Computed values

Compound & Symmetry & Case & Functional & Remark & Result \\
\hline
diamond-cubic germanium & - & defect pair of a Ga substitutional and an Al substitutional, net spin 1 μB at charge -1 and 0 μB at charge -2 & DD-r2SCAN & the pair isn't bound at some charges & mass-weighted displacement ΔQ between charge states -1 and -2 1.79 amu^½ Å; largest atomic displacement between the -1 and -2 charge states 0.10 angstrom \\
HfZrO4 & Pc & W on Hf's site next to interstitial H, net spin 0 μB at charge +3 and 1 μB at charge +2 & DFT (r2SCAN) & the pair isn't bound at some charges & mass-weighted displacement ΔQ between charge states +3 and +2 1.85 amu^½ Å; largest atomic displacement between the +3 and +2 charge states 0.13 angstrom \\
alpha-quartz SiO2 & P3221 & C on O's site next to a vacancy of O, net spin 0 μB at charge +2 and 1 μB at charge +1 & hybrid DFT (HSE06) & an unsure charge correction & mass-weighted displacement ΔQ between charge states +2 and +1 2.52 amu^½ Å; largest atomic displacement between the +2 and +1 charge states 0.26 angstrom \\
4H-silicon carbide & - & defect pair of a Si monovacancy and P replacing Si, on the hexagonal site of Si and the quasi-cubic site of Si, net spin 2 μB at charge -1 and 1 μB at charge -2 & DFT (r2SCAN) & - & mass-weighted displacement ΔQ between charge states -1 and -2 0.63 amu^½ Å; largest atomic displacement between the -1 and -2 charge states 0.05 angstrom \\